| Formula | Symmetry | Case | Functional | Remark | Result |
|---|---|---|---|---|---|
| LiMgH3 | R-3 | (11-20) slab, slab thickness = 9.9 Å | vdW-DF-cx | - | electron affinity 1.79 eV |
| FePt3 | P4/mmm | Ga substituting for Pt (site 2 of 2), 1 in 24 | PBEsol+DMFT | - | largest lasting moment of a d shell in the paramagnet 2.901 μB; largest instantaneous moment of a d shell 3.041 μB |
| Sr3Ir4Sn4 | I-42m | neutral Sn-on-Ir antisite, 33-atom cell, from the pure elements | HSE06 | doubtful: it includes the strain energy of another functional's geometry | formation energy 0.92 eV |
| Rh2ZnGe | P4/mmm | (110) slab, slab thickness = 6.4 Å | LDA | - | work function 4.99 eV |
| Ni2Si | Pmmn | neutral Ni vacancy (12-fold site), 36-atom cell | PBEsol | - | density of states within about 0.4 eV of the Fermi level 0.469 states/eV per atom |
| Y4SeS3 | Cmmm | - | r²SCAN | - | calculated band gap 0.00 eV |
| Zn7S4Se3 | R3m | - | r²SCAN | - | calculated widest gap near the Fermi level 2.017 eV; calculated gap between filled and empty levels 2.017 eV |
| CdHgSSe | Pmn21 | - | TPSS | - | calculated band gap 0.18 eV |
| BaSbAsO6 | P312 | neutral H interstitial defect, 27-atom supercell, referenced to the pure elements | PBEsol | - | formation energy 0.93 eV |
| Ba2HgO2Br2 | C2/m | Te substitutional on Br, 1 out of 8 | r2SCAN+rVV10 | - | substitution energy 3.10 eV |
| Pt9ZnSn2 | P4/mmm | - | r²SCAN | - | lattice constant a 3.982 Å; lattice constant c 11.94 Å |
| CsCl-type VRu | - | Pd substitutional on vanadium, 12.5% Pd doping | EV93 | - | density of states within about 0.4 eV of the Fermi level 1.354 states/eV per atom |
| AgBr3 | R-3m | - | SCAN | doubtful: it includes the strain energy of another functional's geometry | formation energy -0.35 eV/atom |
| Sr3Cu2In4 | C2/m | (110) slab, slab thickness = 17.2 Å | PBEsol | doubtful: the cells may differ in a second way, such as a distortion that only some of them made, so their differences needn't come from the stated change | surface energy 0.66 J/m2 |
| MnCoTe2 | P-4m2 | 2D form, 1 layer thick | HSE06 | doubtful: it includes the strain energy of another functional's geometry | formation energy -0.24 eV/atom |
| HfZrS2Se2 | C2/m | - | rVV10 | - | electron effective mass 0.60 m_e |
| WCo | R-3m | (10-10) surface, 4.6 Å film | r²SCAN | - | magnetic moment 0.47 μB/atom |
| Bi5SbS4Te5 | Cm | 2D form, 1 layer thick | HISS+SOC | - | electron effective mass 0.16 m_e |
| CdI2-type vanadium(II) bromide | P-3m1 | 2D form, 2-layer-thick film | rVV10 | not the ground state | largest spin moment on one atom 2.686 μB |
| Sc2ZrAl5 | I4/mmm | neutral Zr-on-Sc antisite, supercell of 32 atoms | r²SCAN | - | mean outward shift of the defect site's first shell of neighbours -0.006 Å; largest shift of a host atom 0.024 Å |
| Cu2TlInS4 | I-4 | Cd substitutional on In, 1 out of 4 | HSE06 | doubtful: it includes the strain energy of another functional's geometry | substitution energy 0.92 eV |
| Mg2HfPt3 | P-3m1 | (10-10) slab, slab thickness = 7.9 Å | r2SCAN+D3(BJ)-ATM | - | work function 3.86 eV |
| Mg2RuSn | P63/mmc | (11-20) slab, slab thickness = 9.1 Å | MS-B86bl | - | work function 4.03 eV |
| PdPt2NiGe2 | P3m1 | - | PBEsol | - | bulk modulus 174 GPa |
| BeCd2SeTe2 | Imm2 | (010) surface, 8.5 Å film | HSE06 | - | calculated band gap 2.01 eV |
| BaNi4Au8 | I4/mmm | - | r²SCAN | - | lattice constant a 9.138 Å; lattice constant c 5.270 Å |
| TaMoB | - | (001) film, about 8 Å thick (on the ordered crystal's own axes) | PBEsol | - | work function 3.96 eV |
| TaPd7 | C2/m | neutral Pd vacancy (next to 10 Pd and 2 Ta), 32-atom simulation cell, Pd-rich chemical potentials | r²SCAN | - | formation energy 1.91 eV |
| In3Al2N4As | Cm | Ge substitutional on Al (next to 1 N), 1 out of 6 | r2SCAN+SOC | - | density of states within about 0.4 eV of the Fermi level 0.063 states/eV per atom |
| Ta2WSn | Ama2 | - | HSE06 | doubtful: it includes the strain energy of another functional's geometry | energy of mixing from W3Sn and Ta3Sn in the Pm-3n structure -87.96 meV/atom |
| TaPd6Te | P4/mmm | neutral Pd-on-Te antisite, 32-atom supercell, referenced to the pure elements | PBEsol | - | formation energy 0.16 eV |
| BaMg2O3 | Immm | - | MACE-MPA-0 (machine-learned potential) | - | volume 13.7 Å³/atom |